{"formula": "Hf3Co6Al2In", "sg": "Immm", "xc": "mBEEF", "remark": "doubtful: it includes the strain energy of another functional's geometry", "enthalpy of mixing ΔH_mix from the Fm-3m end members HfCo2Al and HfCo2In [meV per atom]": 4.654}